Calculated properties

Compound  Symmetry  System  Method  Remark  top zone-centre optical mode [cm⁻¹]
Sr5MgS6  C2/m  +1.2% uniaxial strain along [010]  HSE06  without LO-TO splitting  263